Calculated properties

r2SCAN meta-GGA gives Al5As3Se3 [Pmm2, no. 25] a density of 3.74 g/cm³, an energy above competing phases of 6 meV/atom and a cohesive energy of 3.90 eV/atom.
When ThSn3 (Pm-3m) is measured, the density is 9.3 g/cm³ (L12, 298 K, X-ray powder diffraction). r2SCAN+rVV10 predicts that AuCu3-type ThSn3 [Pm-3m, no. 221] has a density of 9.28 g/cm³, an energy above competing phases of -7 meV/atom, a cohesive energy of 4.66 eV/atom and a states at Fermi level of 0.68 per eV per atom.
r2SCAN+rVV10 gives BaCu2Te2 [Pnma, no. 62] a density of 6.81 g/cm³, an energy above competing phases of 16 meV/atom and a cohesive energy of 3.97 eV/atom.
r2SCAN meta-GGA predicts that YNiGe3 [Cmmm, no. 65] has a density of 6.78 g/cm³, an energy above competing phases of -11 meV/atom, a cohesive energy of 4.68 eV/atom and a states at Fermi level of 0.25 per eV per atom.